Relaxed structures from a DFT study of these cases:
- the etch step (*Ge)(*Si)SiCl2 + Cl2(g) → (*Ge)SiCl3 + *SiCl (Cl2 breaking the Si-Si back bond; once the site has reacted with 1 Cl2) on Si0.5Ge0.5(100)-(2×1), with one Cl on each dimer atom
- the etch step Cl2(g) → Cl (held as an anion, near the surface but with no covalent bond to it) + Cl (on its neighbour Si and a further Ge), with the surface's Si-Ge parted (the first reaction of Cl2 near the Si-Si back bond of (*Ge)(*Si)SiCl2; once the site has reacted with 1 Cl2) on Si0.5Ge0.5(100)-(2×1), with one Cl on each dimer atom

They can include metastable forms and reference structures, such as a clean host or a free molecule. Learned potentials proposed many of the starting structures, and made any amorphous part.

A slab (Cl12Ge28H16Si28), relaxed in r2SCAN+rVV10 with the first 32 atoms held:
84
Lattice="11.0667 0 0 0 11.0667 0 0 0 27.5" pbc="T T F"
H 3.596 0.844 6.008
H 9.13 0.837 6.005
H 4.705 1.918 6.013
H 10.255 1.961 6.027
H 0.814 3.578 6.035
H 6.37 3.603 6.013
H 1.926 4.693 6.019
H 7.489 4.716 6.039
H 9.122 6.337 6.039
H 3.593 6.367 6
H 4.722 7.495 6.027
H 10.248 7.492 6.04
H 0.82 9.111 6.042
H 6.348 9.117 6.04
H 1.931 10.231 6.012
H 7.464 10.232 6.009
Ge 2.767 0 6.954
Ge 8.3 0 6.954
Si 0 2.767 6.954
Ge 5.533 2.767 6.954
Ge 2.767 5.533 6.954
Si 8.3 5.533 6.954
Si 0 8.3 6.954
Si 5.533 8.3 6.954
Si 1.383 1.383 8.337
Ge 6.917 1.383 8.337
Si 4.15 4.15 8.337
Ge 9.683 4.15 8.337
Si 1.383 6.917 8.337
Si 6.917 6.917 8.337
Ge 4.15 9.683 8.337
Ge 9.683 9.683 8.337
Si 2.749 2.793 9.646
Si 0.014 5.533 9.683
Ge 5.547 5.539 9.722
Ge 2.756 8.282 9.733
Si 8.258 8.294 9.71
Si 5.553 11.036 9.723
Ge 11.065 0.046 9.753
Ge 8.325 2.741 9.777
Ge 4.128 1.381 10.996
Si 1.367 4.138 11.015
Si 1.398 9.703 11.047
Si 6.952 4.17 11.072
Ge 9.641 6.883 11.051
Si 9.693 1.389 11.209
Ge 4.188 6.946 11.208
Ge 6.901 9.655 11.206
Si 0.112 2.739 12.44
Ge 5.505 2.841 12.373
Ge 11.019 8.383 12.375
Si 2.802 11.019 12.364
Ge 2.646 5.547 12.471
Si 8.31 5.452 12.471
Ge 8.289 0.047 12.673
Si 5.579 8.25 12.713
Si 1.409 1.251 13.739
Ge 4.023 4.116 13.811
Ge 9.897 4.187 13.833
Ge 1.319 7.039 13.867
Si 9.71 9.64 13.944
Si 4.146 9.785 13.886
Ge 6.774 1.551 13.981
Si 6.98 6.697 13.978
Ge 3.146 2.202 15.058
Ge 8.853 7.718 15.134
Ge 2.237 8.947 15.089
Si 0.464 10.616 15.055
Si 4.956 0.531 15.171
Si 5.416 5.36 15.249
Si 10.681 6.051 15.159
Ge 8.364 2.961 15.284
Cl 4.513 6.889 16.243
Cl 5.512 3.89 16.724
Cl 8.368 4.714 16.673
Cl 8.705 1.445 16.766
Cl 0.302 0.004 17.035
Cl 2.382 2.74 17.006
Cl 0.407 5.708 17.011
Cl 5.351 0.01 17.108
Cl 8.407 8.343 17.172
Cl 2.433 8.724 17.243
Cl 6.608 6.703 19.076
Cl 5.266 5.674 20.144

A slab (Cl12Ge28H16Si28), relaxed in r2SCAN+rVV10 with the first 32 atoms held:
84
Lattice="11.0667 0 0 0 11.0667 0 0 0 27.5" pbc="T T F"
H 3.596 0.844 6.008
H 9.13 0.837 6.005
H 4.705 1.918 6.013
H 10.255 1.961 6.027
H 0.814 3.578 6.035
H 6.37 3.603 6.013
H 1.926 4.693 6.019
H 7.489 4.716 6.039
H 9.122 6.337 6.039
H 3.593 6.367 6
H 4.722 7.495 6.027
H 10.248 7.492 6.04
H 0.82 9.111 6.042
H 6.348 9.117 6.04
H 1.931 10.231 6.012
H 7.464 10.232 6.009
Ge 2.767 0 6.954
Ge 8.3 0 6.954
Si 0 2.767 6.954
Ge 5.533 2.767 6.954
Ge 2.767 5.533 6.954
Si 8.3 5.533 6.954
Si 0 8.3 6.954
Si 5.533 8.3 6.954
Si 1.383 1.383 8.337
Ge 6.917 1.383 8.337
Si 4.15 4.15 8.337
Ge 9.683 4.15 8.337
Si 1.383 6.917 8.337
Si 6.917 6.917 8.337
Ge 4.15 9.683 8.337
Ge 9.683 9.683 8.337
Si 2.739 2.798 9.662
Si 0.027 5.529 9.69
Ge 5.537 5.543 9.721
Ge 2.741 8.293 9.734
Si 8.268 8.273 9.708
Si 5.552 11.051 9.7
Ge 11.066 0.045 9.76
Ge 8.336 2.734 9.771
Ge 4.138 1.381 10.994
Si 6.955 4.165 11.045
Si 1.362 4.144 11.06
Ge 9.654 6.859 11.066
Si 1.383 9.699 11.073
Ge 6.911 9.679 11.14
Si 9.699 1.393 11.219
Ge 4.161 6.949 11.201
Ge 5.547 2.826 12.36
Ge 11.002 8.372 12.413
Si 2.795 11.04 12.366
Si 0.067 2.776 12.497
Si 8.292 5.42 12.469
Ge 2.668 5.535 12.526
Ge 8.306 0.003 12.64
Si 5.55 8.334 12.615
Si 1.444 1.316 13.74
Ge 4.133 4.122 13.818
Si 6.989 6.856 13.803
Ge 6.734 1.428 13.949
Ge 1.257 6.978 13.911
Si 4.089 9.754 13.885
Ge 9.734 4.083 13.972
Si 9.735 9.677 14.001
Ge 3.214 2.25 15.067
Si 5.533 5.545 15.077
Ge 8.804 7.74 15.123
Ge 2.187 8.907 15.105
Si 0.524 10.679 15.054
Si 4.908 0.48 15.162
Si 10.564 6.011 15.189
Ge 8.443 2.423 15.439
Cl 8.563 0.236 16.101
Cl 4.395 6.803 16.2
Cl 6.497 4.405 16.491
Cl 0.497 0.325 16.977
Cl 2.735 2.987 17.042
Cl 5.273 0.036 17.12
Cl 0.095 5.733 17.121
Cl 8.124 8.077 17.15
Cl 2.334 8.693 17.279
Cl 9.042 3.038 17.437
Cl 4.844 8.372 19.312
Cl 6.457 8.214 20.479

A slab (Cl12Ge28H16Si28), relaxed in r2SCAN+rVV10 with the first 32 atoms held:
84
Lattice="11.0667 0 0 0 11.0667 0 0 0 27.5" pbc="T T F"
H 3.596 0.844 6.008
H 9.13 0.837 6.005
H 4.705 1.918 6.013
H 10.255 1.961 6.027
H 0.814 3.578 6.035
H 6.37 3.603 6.013
H 1.926 4.693 6.019
H 7.489 4.716 6.039
H 9.122 6.337 6.039
H 3.593 6.367 6
H 4.722 7.495 6.027
H 10.248 7.492 6.04
H 0.82 9.111 6.042
H 6.348 9.117 6.04
H 1.931 10.231 6.012
H 7.464 10.232 6.009
Ge 2.767 0 6.954
Ge 8.3 0 6.954
Si 0 2.767 6.954
Ge 5.533 2.767 6.954
Ge 2.767 5.533 6.954
Si 8.3 5.533 6.954
Si 0 8.3 6.954
Si 5.533 8.3 6.954
Si 1.383 1.383 8.337
Ge 6.917 1.383 8.337
Si 4.15 4.15 8.337
Ge 9.683 4.15 8.337
Si 1.383 6.917 8.337
Si 6.917 6.917 8.337
Ge 4.15 9.683 8.337
Ge 9.683 9.683 8.337
Si 2.74 2.797 9.663
Si 0.03 5.528 9.688
Ge 5.537 5.542 9.72
Ge 2.742 8.292 9.734
Si 8.267 8.274 9.706
Si 5.55 11.054 9.702
Ge 11.065 0.045 9.76
Ge 8.334 2.734 9.772
Ge 4.139 1.386 11.001
Si 6.952 4.162 11.047
Si 1.362 4.142 11.06
Ge 9.657 6.86 11.06
Si 1.386 9.702 11.071
Ge 6.909 9.68 11.14
Si 9.699 1.393 11.219
Ge 4.161 6.947 11.201
Ge 5.542 2.835 12.376
Ge 11.002 8.373 12.406
Si 2.796 11.041 12.369
Si 0.068 2.772 12.498
Si 8.299 5.418 12.459
Ge 2.668 5.531 12.526
Ge 8.302 0.005 12.64
Si 5.549 8.331 12.615
Si 1.448 1.317 13.746
Ge 4.129 4.135 13.841
Si 7.001 6.854 13.791
Ge 1.251 6.973 13.901
Si 4.084 9.747 13.886
Ge 6.727 1.426 13.956
Ge 9.728 4.077 13.966
Si 9.737 9.679 13.994
Ge 3.215 2.251 15.082
Si 5.545 5.567 15.083
Ge 8.811 7.741 15.113
Ge 2.176 8.896 15.1
Si 0.524 10.677 15.054
Si 4.903 0.469 15.169
Si 10.559 6.004 15.177
Ge 8.438 2.422 15.441
Cl 8.568 0.238 16.101
Cl 4.487 6.907 16.191
Cl 6.471 4.415 16.511
Cl 0.501 0.32 16.979
Cl 5.27 0.002 17.124
Cl 2.744 2.977 17.062
Cl 0.087 5.717 17.105
Cl 8.147 8.082 17.145
Cl 2.311 8.672 17.275
Cl 9.031 3.041 17.439
Cl 2.862 6.166 19.205
Cl 3.15 4.583 20.389

A slab (Cl12Ge28H16Si28), relaxed in r2SCAN+rVV10 with the first 32 atoms held:
84
Lattice="11.0667 0 0 0 11.0667 0 0 0 27.5" pbc="T T F"
H 3.596 0.844 6.008
H 9.13 0.837 6.005
H 4.705 1.918 6.013
H 10.255 1.961 6.027
H 0.814 3.578 6.035
H 6.37 3.603 6.013
H 1.926 4.693 6.019
H 7.489 4.716 6.039
H 9.122 6.337 6.039
H 3.593 6.367 6
H 4.722 7.495 6.027
H 10.248 7.492 6.04
H 0.82 9.111 6.042
H 6.348 9.117 6.04
H 1.931 10.231 6.012
H 7.464 10.232 6.009
Ge 2.767 0 6.954
Ge 8.3 0 6.954
Si 0 2.767 6.954
Ge 5.533 2.767 6.954
Ge 2.767 5.533 6.954
Si 8.3 5.533 6.954
Si 0 8.3 6.954
Si 5.533 8.3 6.954
Si 1.383 1.383 8.337
Ge 6.917 1.383 8.337
Si 4.15 4.15 8.337
Ge 9.683 4.15 8.337
Si 1.383 6.917 8.337
Si 6.917 6.917 8.337
Ge 4.15 9.683 8.337
Ge 9.683 9.683 8.337
Si 2.74 2.797 9.662
Si 0.031 5.527 9.686
Ge 5.538 5.541 9.721
Ge 2.743 8.291 9.735
Si 8.267 8.275 9.704
Si 5.55 11.056 9.704
Ge 11.065 0.045 9.759
Ge 8.332 2.734 9.774
Ge 4.138 1.39 11.004
Si 1.362 4.14 11.058
Si 6.95 4.162 11.052
Ge 9.657 6.859 11.054
Si 1.384 9.701 11.07
Ge 6.908 9.679 11.139
Si 9.699 1.391 11.219
Ge 4.164 6.945 11.202
Ge 5.533 2.844 12.389
Ge 10.998 8.372 12.401
Si 2.797 11.038 12.367
Si 0.069 2.771 12.498
Si 8.307 5.417 12.455
Ge 2.666 5.532 12.523
Ge 8.301 0.003 12.638
Si 5.555 8.328 12.617
Si 1.447 1.313 13.744
Si 7.018 6.852 13.789
Ge 4.124 4.155 13.863
Ge 1.253 6.978 13.893
Si 4.084 9.743 13.882
Ge 6.726 1.426 13.954
Ge 9.734 4.079 13.968
Si 9.736 9.677 13.992
Si 0.524 10.67 15.05
Ge 3.219 2.241 15.074
Si 5.56 5.585 15.093
Ge 8.824 7.736 15.121
Ge 2.178 8.895 15.098
Si 4.907 0.462 15.165
Si 10.578 5.999 15.181
Ge 8.437 2.423 15.437
Cl 8.551 0.237 16.103
Cl 4.556 6.974 16.19
Cl 6.455 4.402 16.515
Cl 0.474 0.279 16.983
Cl 5.258 0 17.124
Cl 2.677 2.871 17.081
Cl 0.14 5.695 17.098
Cl 8.157 8.072 17.153
Cl 2.312 8.643 17.254
Cl 9.025 3.049 17.433
Cl 3.625 5.097 18.982
Cl 4.222 6.67 20.063

A slab (Cl12Ge28H16Si28), relaxed in r2SCAN+rVV10 with the first 32 atoms held:
84
Lattice="11.0667 0 0 0 11.0667 0 0 0 27.5" pbc="T T F"
H 3.596 0.844 6.008
H 9.13 0.837 6.005
H 4.705 1.918 6.013
H 10.255 1.961 6.027
H 0.814 3.578 6.035
H 6.37 3.603 6.013
H 1.926 4.693 6.019
H 7.489 4.716 6.039
H 9.122 6.337 6.039
H 3.593 6.367 6
H 4.722 7.495 6.027
H 10.248 7.492 6.04
H 0.82 9.111 6.042
H 6.348 9.117 6.04
H 1.931 10.231 6.012
H 7.464 10.232 6.009
Ge 2.767 0 6.954
Ge 8.3 0 6.954
Si 0 2.767 6.954
Ge 5.533 2.767 6.954
Ge 2.767 5.533 6.954
Si 8.3 5.533 6.954
Si 0 8.3 6.954
Si 5.533 8.3 6.954
Si 1.383 1.383 8.337
Ge 6.917 1.383 8.337
Si 4.15 4.15 8.337
Ge 9.683 4.15 8.337
Si 1.383 6.917 8.337
Si 6.917 6.917 8.337
Ge 4.15 9.683 8.337
Ge 9.683 9.683 8.337
Si 2.748 2.794 9.646
Si 0.013 5.533 9.683
Ge 5.548 5.539 9.722
Ge 2.757 8.282 9.733
Si 8.258 8.294 9.711
Si 5.553 11.034 9.721
Ge 11.065 0.046 9.753
Ge 8.326 2.743 9.777
Ge 4.128 1.378 10.992
Si 1.367 4.14 11.017
Si 1.398 9.703 11.046
Si 6.952 4.17 11.073
Ge 9.64 6.881 11.053
Si 9.693 1.391 11.209
Ge 4.189 6.946 11.208
Ge 6.9 9.655 11.206
Si 0.111 2.742 12.442
Ge 5.509 2.832 12.367
Ge 11.021 8.38 12.374
Si 2.8 11.02 12.362
Ge 2.649 5.547 12.474
Si 8.305 5.454 12.477
Ge 8.29 0.048 12.67
Si 5.578 8.251 12.713
Si 1.408 1.252 13.738
Ge 4.027 4.104 13.8
Ge 9.897 4.19 13.837
Ge 1.324 7.043 13.871
Si 9.71 9.639 13.938
Si 4.146 9.789 13.884
Ge 6.779 1.551 13.983
Si 6.976 6.701 13.986
Ge 3.148 2.198 15.057
Ge 8.855 7.722 15.135
Ge 2.237 8.957 15.089
Si 0.458 10.619 15.051
Si 4.96 0.53 15.17
Si 5.407 5.35 15.241
Si 10.682 6.056 15.158
Ge 8.362 2.973 15.292
Cl 4.441 6.856 16.211
Cl 5.515 3.886 16.721
Cl 8.359 4.747 16.663
Cl 8.694 1.483 16.799
Cl 0.278 0.001 17.031
Cl 2.383 2.738 17.005
Cl 0.408 5.715 17.011
Cl 5.359 0.007 17.105
Cl 8.426 8.347 17.175
Cl 2.448 8.753 17.245
Cl 6.474 6.783 19.028
Cl 4.944 5.882 19.949

A slab (Cl12Ge28H16Si28), relaxed in r2SCAN+rVV10 with the first 32 atoms held:
84
Lattice="11.0667 0 0 0 11.0667 0 0 0 27.5" pbc="T T F"
H 3.596 0.844 6.008
H 9.13 0.837 6.005
H 4.705 1.918 6.013
H 10.255 1.961 6.027
H 0.814 3.578 6.035
H 6.37 3.603 6.013
H 1.926 4.693 6.019
H 7.489 4.716 6.039
H 9.122 6.337 6.039
H 3.593 6.367 6
H 4.722 7.495 6.027
H 10.248 7.492 6.04
H 0.82 9.111 6.042
H 6.348 9.117 6.04
H 1.931 10.231 6.012
H 7.464 10.232 6.009
Ge 2.767 0 6.954
Ge 8.3 0 6.954
Si 0 2.767 6.954
Ge 5.533 2.767 6.954
Ge 2.767 5.533 6.954
Si 8.3 5.533 6.954
Si 0 8.3 6.954
Si 5.533 8.3 6.954
Si 1.383 1.383 8.337
Ge 6.917 1.383 8.337
Si 4.15 4.15 8.337
Ge 9.683 4.15 8.337
Si 1.383 6.917 8.337
Si 6.917 6.917 8.337
Ge 4.15 9.683 8.337
Ge 9.683 9.683 8.337
Si 2.739 2.798 9.663
Si 0.028 5.528 9.69
Ge 5.537 5.542 9.721
Ge 2.742 8.292 9.734
Si 8.268 8.273 9.706
Si 5.551 11.055 9.7
Ge -0.001 0.045 9.76
Ge 8.335 2.735 9.772
Ge 4.139 1.386 10.998
Si 6.953 4.163 11.048
Si 1.362 4.143 11.061
Ge 9.653 6.858 11.064
Si 1.385 9.7 11.072
Ge 6.91 9.681 11.135
Si 9.7 1.393 11.22
Ge 4.161 6.946 11.2
Ge 5.547 2.83 12.373
Ge 11.002 8.37 12.408
Si 2.796 11.042 12.366
Si 0.066 2.776 12.499
Si 8.291 5.421 12.469
Ge 2.671 5.53 12.528
Ge 8.304 0.001 12.637
Si 5.548 8.338 12.609
Si 1.448 1.318 13.742
Ge 4.135 4.129 13.837
Si 6.99 6.866 13.797
Ge 1.256 6.974 13.904
Si 4.085 9.75 13.881
Ge 6.731 1.42 13.954
Ge 9.727 4.077 13.973
Si 9.737 9.678 13.996
Si 0.527 10.677 15.047
Ge 3.218 2.247 15.077
Si 5.541 5.565 15.084
Ge 8.811 7.74 15.117
Ge 2.182 8.901 15.099
Si 4.906 0.468 15.167
Si 10.564 6.004 15.181
Ge 8.441 2.411 15.444
Cl 8.562 0.217 16.096
Cl 4.446 6.812 16.259
Cl 6.564 4.418 16.454
Cl 0.5 0.323 16.971
Cl 5.271 0.008 17.124
Cl 2.746 2.981 17.054
Cl 0.093 5.709 17.113
Cl 8.144 8.072 17.151
Cl 2.329 8.683 17.259
Cl 9.044 3 17.453
Cl 2.941 5.784 19.442
Cl 4.749 4.98 19.656

A slab (Cl12Ge28H16Si28), relaxed in r2SCAN+rVV10 with the first 32 atoms held:
84
Lattice="11.0667 0 0 0 11.0667 0 0 0 27.5" pbc="T T F"
H 3.596 0.844 6.008
H 9.13 0.837 6.005
H 4.705 1.918 6.013
H 10.255 1.961 6.027
H 0.814 3.578 6.035
H 6.37 3.603 6.013
H 1.926 4.693 6.019
H 7.489 4.716 6.039
H 9.122 6.337 6.039
H 3.593 6.367 6
H 4.722 7.495 6.027
H 10.248 7.492 6.04
H 0.82 9.111 6.042
H 6.348 9.117 6.04
H 1.931 10.231 6.012
H 7.464 10.232 6.009
Ge 2.767 0 6.954
Ge 8.3 0 6.954
Si 0 2.767 6.954
Ge 5.533 2.767 6.954
Ge 2.767 5.533 6.954
Si 8.3 5.533 6.954
Si 0 8.3 6.954
Si 5.533 8.3 6.954
Si 1.383 1.383 8.337
Ge 6.917 1.383 8.337
Si 4.15 4.15 8.337
Ge 9.683 4.15 8.337
Si 1.383 6.917 8.337
Si 6.917 6.917 8.337
Ge 4.15 9.683 8.337
Ge 9.683 9.683 8.337
Si 2.74 2.798 9.662
Si 0.031 5.527 9.687
Ge 5.538 5.54 9.721
Ge 2.742 8.29 9.734
Si 8.268 8.275 9.704
Si 5.549 11.057 9.703
Ge 11.065 0.045 9.759
Ge 8.331 2.734 9.774
Ge 4.138 1.391 11.003
Si 1.363 4.141 11.059
Si 6.95 4.162 11.052
Ge 9.657 6.86 11.053
Si 1.383 9.699 11.069
Ge 6.908 9.68 11.137
Si 9.699 1.392 11.219
Ge 4.163 6.945 11.201
Ge 5.533 2.844 12.388
Ge 10.997 8.372 12.401
Si 2.795 11.038 12.364
Si 0.067 2.773 12.499
Si 8.307 5.419 12.454
Ge 2.666 5.533 12.524
Ge 8.302 0.003 12.639
Si 5.552 8.329 12.615
Si 1.446 1.313 13.743
Si 7.015 6.854 13.786
Ge 4.123 4.153 13.861
Ge 1.251 6.979 13.895
Si 4.081 9.744 13.88
Ge 6.727 1.425 13.953
Ge 9.731 4.079 13.97
Si 9.736 9.677 13.992
Ge 3.217 2.242 15.073
Si 5.558 5.583 15.087
Ge 8.821 7.738 15.122
Ge 2.175 8.896 15.098
Si 0.522 10.671 15.053
Si 4.907 0.463 15.164
Si 10.574 6.001 15.182
Ge 8.431 2.426 15.443
Cl 8.552 0.236 16.101
Cl 4.556 6.97 16.188
Cl 6.467 4.407 16.506
Cl 0.471 0.278 16.987
Cl 2.67 2.87 17.08
Cl 0.127 5.7 17.102
Cl 5.257 11.061 17.121
Cl 8.157 8.076 17.155
Cl 2.307 8.642 17.254
Cl 9.026 3.044 17.44
Cl 3.527 5.152 18.963
Cl 4.104 6.754 20.014

A slab (Cl12Ge28H16Si28), relaxed in r2SCAN+rVV10 with the first 32 atoms held:
84
Lattice="11.0667 0 0 0 11.0667 0 0 0 27.5" pbc="T T F"
H 3.596 0.844 6.008
H 9.13 0.837 6.006
H 4.704 1.918 6.013
H 10.255 1.961 6.027
H 0.814 3.578 6.035
H 6.37 3.603 6.013
H 1.926 4.693 6.019
H 7.489 4.716 6.039
H 9.122 6.337 6.039
H 3.593 6.368 6
H 4.722 7.494 6.027
H 10.248 7.492 6.04
H 0.82 9.111 6.042
H 6.348 9.117 6.04
H 1.931 10.231 6.012
H 7.464 10.232 6.009
Ge 2.767 0 6.954
Ge 8.3 0 6.954
Si 0 2.767 6.954
Ge 5.533 2.767 6.954
Ge 2.767 5.533 6.954
Si 8.3 5.533 6.954
Si 0 8.3 6.954
Si 5.533 8.3 6.954
Si 1.383 1.383 8.337
Ge 6.917 1.383 8.337
Si 4.15 4.15 8.337
Ge 9.683 4.15 8.337
Si 1.383 6.917 8.337
Si 6.917 6.917 8.337
Ge 4.15 9.683 8.337
Ge 9.683 9.683 8.337
Si 5.529 0.039 9.683
Ge 11.054 0.047 9.746
Si 2.737 2.809 9.661
Si 0.035 5.516 9.738
Ge 5.547 5.519 9.72
Ge 2.762 8.252 9.729
Si 8.28 8.273 9.681
Ge 8.318 2.746 9.79
Ge 4.12 1.425 11.023
Si 1.37 9.663 11.005
Ge 6.97 9.771 11.021
Si 1.425 4.132 11.126
Si 6.912 4.142 11.104
Ge 9.583 6.828 11.092
Si 9.708 1.41 11.213
Ge 4.195 6.906 11.211
Ge 11.019 8.318 12.348
Si 2.735 11.033 12.284
Si 5.607 8.446 12.402
Si 0.066 2.769 12.517
Ge 5.539 2.809 12.493
Ge 8.339 0.006 12.631
Si 8.183 5.417 12.568
Ge 2.801 5.454 12.665
Si 1.366 1.199 13.723
Si 4.103 9.746 13.676
Ge 1.273 6.918 13.837
Si 6.97 7.121 13.766
Si 9.804 9.649 13.931
Ge 6.758 1.368 14.012
Ge 9.722 4.079 13.985
Ge 4.168 3.979 14.149
Ge 2.303 8.799 14.936
Si 4.908 0.307 15.132
Ge 3.105 2.006 15.077
Cl 5.296 7.027 15.076
Ge 8.869 7.791 15.08
Si 0.589 10.507 15.056
Si 10.58 6.018 15.155
Ge 8.492 2.409 15.483
Cl 8.683 0.218 16.055
Cl 7.258 5.021 16.17
Si 5.27 4.412 16.309
Cl 2.2 2.73 16.921
Cl 5.37 10.491 16.918
Cl 2.756 8.307 16.991
Cl 0.061 5.761 17.104
Cl 8.289 8.188 17.124
Cl 0.552 10.884 17.067
Cl 5.578 2.614 17.273
Cl 9.127 2.924 17.499
Cl 4.301 5.502 17.71

A slab (Cl12Ge28H16Si28), relaxed in r2SCAN+rVV10 with the first 32 atoms held:
84
Lattice="11.0667 0 0 0 11.0667 0 0 0 27.5" pbc="T T F"
H 3.596 0.844 6.008
H 9.13 0.837 6.005
H 4.705 1.918 6.013
H 10.255 1.961 6.027
H 0.814 3.578 6.035
H 6.37 3.603 6.013
H 1.926 4.693 6.019
H 7.489 4.716 6.039
H 9.122 6.337 6.039
H 3.593 6.367 6
H 4.722 7.495 6.027
H 10.248 7.492 6.04
H 0.82 9.111 6.042
H 6.348 9.117 6.04
H 1.931 10.231 6.012
H 7.464 10.232 6.009
Ge 2.767 0 6.954
Ge 8.3 0 6.954
Si 0 2.767 6.954
Ge 5.533 2.767 6.954
Ge 2.767 5.533 6.954
Si 8.3 5.533 6.954
Si 0 8.3 6.954
Si 5.533 8.3 6.954
Si 1.383 1.383 8.337
Ge 6.917 1.383 8.337
Si 4.15 4.15 8.337
Ge 9.683 4.15 8.337
Si 1.383 6.917 8.337
Si 6.917 6.917 8.337
Ge 4.15 9.683 8.337
Ge 9.683 9.683 8.337
Ge 0.001 0.032 9.748
Si 5.512 0.061 9.697
Si 2.748 2.81 9.67
Si 0.05 5.508 9.728
Ge 5.531 5.516 9.722
Ge 2.766 8.239 9.735
Si 8.276 8.293 9.658
Ge 8.309 2.746 9.793
Ge 9.606 6.861 11.025
Si 1.386 9.651 11.021
Ge 6.944 9.761 11.003
Ge 4.111 1.448 11.08
Si 1.449 4.138 11.134
Si 6.876 4.126 11.105
Si 9.731 1.416 11.195
Ge 4.162 6.867 11.235
Si 2.72 11.028 12.329
Si 8.188 5.485 12.431
Ge 11.061 8.262 12.353
Si 5.577 8.427 12.38
Si 0.111 2.752 12.502
Ge 5.511 2.851 12.594
Ge 8.355 11.058 12.563
Ge 2.796 5.413 12.753
Si 6.977 7.115 13.691
Si 4.123 9.736 13.695
Si 1.364 1.192 13.807
Ge 9.767 4.227 13.763
Si 9.794 9.625 13.827
Ge 6.833 1.328 13.951
Ge 1.293 6.918 13.95
Ge 4.151 4.008 14.374
Cl 5.382 6.94 15.048
Ge 8.815 7.836 15.018
Ge 2.313 8.845 14.994
Si 5.019 0.289 15.107
Ge 8.321 2.866 15.129
Si 10.481 6.061 15.146
Si 0.486 10.468 15.076
Ge 3.169 1.889 15.161
Cl 7.395 4.653 16.016
Cl 9.296 1.962 16.806
Si 4.577 4.601 16.775
Cl 5.573 10.629 16.932
Cl 8.131 8.245 17.019
Cl 2.86 8.43 17.039
Cl 2.238 1.657 17.116
Cl 2.567 4.927 17.057
Cl 10.599 5.607 17.134
Cl 11.023 10.356 17.054
Cl 5.205 2.84 17.624
Cl 5.371 6.005 18.039
